First-principles data

Within BEEF-vdW on rescaled rev-vdW-DF2 geometries, N diffusion toward the bulk at the Ru(0001) surface (6 N adatoms per cell (10.5 per nm²), the least tightly bound one going from its lowest-energy adsorbed state to its lowest-energy absorbed state up to 2.15 Å deep, the rest staying on the surface) (remark: not checked against measurements; metastable, as a structure with two adatoms bonded lies lower) is found to have an overall barrier (without zero-point energy) of 1.72 eV.